First-principles data

Q: What does GGA-PBEsol give for the Pr-Cu-Al compound PrCuAl₃ (space group I4mm)?
A: The formation energy is -0.4 eV per atom.

Q: What does RPA@r2SCAN give for the Nb-Ni compound Nb₅Ni (space group P4/mmm)?
A: The formation energy is 0.0 eV per atom.

Task: estimate the r²SCAN result for lanthanum oxide (LaO₃) (space group Cmcm).
Answer: formation energy -2.3 eV per atom

Task: estimate the WC result for Ag₂GeSe₃TeZn (space group Amm2) (remark: doubtful: it includes the strain energy of another functional's geometry).
Answer: formation energy -0.1 eV per atom